DFT results

At the RPBE at r2SCAN's lattice level, N on C's site in 4H-SiC (P63mc) (4H polytype, charge +1, C3v symmetry) shows a ⟨d(N–Si)⟩ over 4 Si neighbors of the defect N of 1.910 angstrom.